Formula & Symmetry & Case & Method & Remark & Result \\
\hline
BaRu2O6 & Pbam, no. 55 & (100) surface, 9.0 Å film & vdW-DF-cx & - & electron work function 4.83 eV \\
MoO3-II & - & phosphorus incorporated on the molybdenum sublattice (P_Mo), 12.5% P & rVV10 & - & calculated HOMO-LUMO energy gap ΔEHL 0.410 eV \\
La2CoAg & P21/m, no. 11 & - & r2SCAN & - & calculated band-gap energy 0.00 eV \\
WV3Se8 & Cm, no. 8 & 2D form, 1 layer & HSEsol & - & magnetic moment per atom 0.25 μB/atom \\
BeCu3Se2Te2 & C2, no. 5 & - & vdW-DF-cx & doubtful: it includes the strain energy of another functional's geometry & formation enthalpy -0.13 eV atom⁻¹ \\
Mg11AuZn2Ga2 & P1, no. 1 & middle pair & PBEsol & - & N(E) within ~0.4 eV of EF 0.374 states/eV per atom \\
Sr2TaNbO6 & P4/mmm & neutral O vacancy (next to 1 Nb and 1 Ta), 30-atom cell & HSE06 & - & N(E) within ~0.4 eV of EF 0.193 states/eV per atom \\
Cd2Zn3S2Se3 & Cm, no. 8 & neutral sulfur-on-selenium antisite (S_Se) (next to 4 Zn), 30-atom cell, from the pure elements & HSE06 & doubtful: it includes the strain energy of another functional's geometry & formation energy E_f -0.13 eV \\